Simulation summary

Zr4Cu3As8 (space group P-4m2, no. 115) by r2SCAN => resistivity times mean free path along worst axis 114 ×10⁻¹⁶ Ω m²
CaY2Ge2 (space group P4/mbm, no. 127) by r2SCAN => mean Bader charge (Ca) 1.24 e, mean Bader charge (Y) 1.37 e, mean Bader charge (Ge) -1.85 e
MnCrO4 (space group P2/c, no. 13) by r2SCAN+U => states at the Fermi level 0.095 per eV per atom
MgHfZr6 (space group P4/mmm, no. 123) by r2SCAN => volume 22.9 Å³/atom